DFT results

When H3O⁺-assisted hydrolysis of TaO(OH)2–OTaO(OH)2 (a cluster mimicking Ta2O5) at the Ta–O bond in water (hydrolytic pathway, 1 M etchant, 2 added explicit waters) is calculated with r2SCAN-D4/SMD//B3LYP-D4 (remark: this method missed its lab check; the metal has fewer neighbors than in many solids, so may react far more easily than its film; the metal may hold too few waters; ωB97M-V's barriers on metals are below measured ones; forms with a further bridge, which can be much lower, were left out), the largest free energy barrier at 25 °C measured from the reactants or any preceding minimum is 65.1 kJ/mol and the lg(k/s⁻¹) per bond from Eyring theory at 25 °C and c(etchant) = 1 mol/L is 1.4.
When the aqueous cleavage of the Hf-O bond of Hf(OH)3-OZr(OH)3 (a cluster model of doped or mixed HfO2) by HF (3 additional explicit water molecules, 1 M etchant, pathway in which the metal first binds the incoming group) is calculated with LC-ωPBE-D3(BJ)/SMD//B3LYP-D4 (remark: this method missed its lab check; the metal has fewer neighbors than in many solids, so may react far more easily than its film; the metal may hold too few waters; ωB97M-V's barriers on metals are below measured ones; forms with a further bridge, which can be much lower, were left out), the largest free energy barrier at 25 °C measured from the reactants or any preceding minimum is 74.4 kJ/mol and the lg(k/s⁻¹) per bond from Eyring theory at 25 °C and c(etchant) = 1 mol/L is -0.2.
We ran ωB97M-V/SMD//B3LYP-D4 on NH3-induced Si–F bond rupture in Si(OH)3-F in aqueous media (microsolvated by 3 extra waters, 1 mol/L etchant, associative route) (remark: this method missed its lab check) and found that its largest free energy barrier at 25 °C measured from the reactants or any preceding minimum is 71.4 kJ/mol, its lg(k/s⁻¹) per bond from Eyring theory at 25 °C and c(etchant) = 1 mol/L is 0.3 and its base-10 logarithm of the second-order rate constant per bond in L/(mol·s) from the Eyring equation at 25 °C and infinite dilution is 0.3.
We ran ωB97M-V/C-PCM//B3LYP-D4 on Hf–N bond cleavage in Hf(OH)3-NHHf(OH)3 (a cluster model of an oxidized hafnium nitride surface) by OH⁻ in aqueous solution (hydrolytic pathway, 1 M etchant, 3 added explicit waters) (remark: this method missed its lab check; the metal has fewer neighbors than in many solids, so may react far more easily than its film; the metal may hold too few waters; ωB97M-V's barriers on metals are below measured ones; forms with a further bridge, which can be much lower, were left out) and found that its largest free energy barrier at 25 °C measured from the reactants or any preceding minimum is 46.2 kJ/mol and its lg(k/s⁻¹) per bond from Eyring theory at 25 °C and c(etchant) = 1 mol/L is 4.7.
We ran ωB97M-V/SMD//B3LYP-D4 on the combined attack of HF and H3O⁺ on a Si(OH)3-OSiH3 cluster representing SiO2 with Si–O bond rupture in aqueous medium (extra explicit H2O: 3, etchant: 1 mol/L, preassociated, mechanism: associative, path: alternative to lowest found) (remark: this method missed its lab check) and found that its largest free energy barrier at 25 °C measured from the reactants or any preceding minimum is 63.7 kJ/mol.
We ran LC-ωPBE-D3(BJ)/SMD//B3LYP-D4 on the aqueous cleavage of the Si-N bond of Si(NH2)2F-NHSiH3 (a cluster model of silicon nitride) by water (helped by acetic acid) (explicit solvation by 3 further H2O, 1 mol dm⁻³ etchant, associative mechanism as an alternative to the lowest route found) (remark: this method missed its lab check; ωB97M-V's Si-N barriers are far below those from measured etch rates) and found that its largest free energy barrier at 25 °C measured from the reactants or any preceding minimum is 34.8 kJ/mol.
When the aqueous cleavage of the Si-F bond of Si(OSiH3)3-F (a cluster model of fluorinated SiO2) by H3PO4 (3 further explicit waters, etchant at 1 mol/L, associative path) is calculated with PBE0-D3(BJ)/SMD//B3LYP-D4 (remark: this method missed its lab check), the largest free energy barrier at 25 °C measured from the reactants or any preceding minimum is 71.3 kJ/mol and the lg(k/s⁻¹) per bond from Eyring theory at 25 °C and c(etchant) = 1 mol/L is 0.3.
We ran LC-ωPBE-D3(BJ)/SMD//B3LYP-D4 on the aqueous cleavage of the Si-O bond of Si(OH)3-OZr(OH)3 (a cluster model of a silicate of Zr) by OH⁻ (3 further explicit waters, etchant at 1 mol/L, an alternative to the lowest path found, associative path) (remark: this method missed its lab check; the metal has fewer neighbors than in many solids, so may react far more easily than its film; the metal may hold too few waters; forms with a further bridge, which can be much lower, were left out) and found that its largest free energy barrier at 25 °C measured from the reactants or any preceding minimum is 78.3 kJ/mol.
We ran LC-ωPBE-D3(BJ)/SMD//B3LYP-D4 on the oxidation of the Si–Ge bond in SiGe (modeled as a SiH2(GeH3)-GeH3 cluster) by H2O2 together with F⁻ in aqueous solution (stepwise oxidation mechanism, with 3 additional explicit waters, etchant as a preformed complex at 1 M) (remark: this method missed its lab check; ωB97M-V's barriers for Ge and SiGe are far above those from measured etch rates) and found that its largest free energy barrier at 25 °C measured from the reactants or any preceding minimum is 129.2 kJ/mol and its per-bond log10 TST rate (rate in s⁻¹) for 1 M preassociated etchant at T = 25 °C is -9.8.
When the aqueous cleavage of the Si-H bond of Si(GeH3)(OH)2-H (a cluster model of SiGe) by HF2⁻ (3 further explicit waters, etchant at 1 mol/L, associative path) is calculated with r2SCAN-D4/SMD//B3LYP-D4 (remark: this method missed its lab check), the largest free energy barrier at 25 °C measured from the reactants or any preceding minimum is 43.6 kJ/mol and the lg(k/s⁻¹) per bond from Eyring theory at 25 °C and c(etchant) = 1 mol/L is 5.2.
We ran DLPNO-CCSD(T)/CBS//B3LYP-D4 plus ωB97M-V/SMD solvation on the aqueous-phase scission of the Si-O linkage by HF in the Si(CH3)2(OH)-OSiH3 cluster representing a low-κ SiCOH dielectric (explicit solvation by 3 further H2O, 1 mol dm⁻³ etchant, associative mechanism as an alternative to the lowest route found) (remark: this method missed its lab check) and found that its largest free energy barrier at 25 °C measured from the reactants or any preceding minimum is 95.1 kJ/mol.
When the aqueous cleavage of the Si-N bond of Si(NH2)3-NHSi(CH3)3 (a cluster model of SiCN) by water (helped by H3PO4) (3 further explicit waters, etchant at 1 mol/L, an alternative to the lowest path found, associative path) is calculated with PBE0-D3(BJ)/SMD//B3LYP-D4 (remark: this method missed its lab check; ωB97M-V's Si-N barriers are far below those from measured etch rates), the largest free energy barrier at 25 °C measured from the reactants or any preceding minimum is 94.2 kJ/mol.